{"formula": "AgPoF6", "sg": "Fm-3m", "xc": "r2SCAN", "wavelength (dip in reflectance) [nm]": 460, "reflectance (dip in reflectance) [%]": 0.0}